Simulation summary

Task: estimate the DFT (PBEsol) result for rhombohedral KLiTlP (R3m) (remark: without LO-TO splitting).
Answer: highest optical phonon frequency at Γ 427 cm-1

Q: What does DFT (PBEsol) give for rhombohedral H4PbAsCl3 (R3)?
A: The softest optical mode frequency at q = 0 (negative if unstable) is -113.8 cm-1.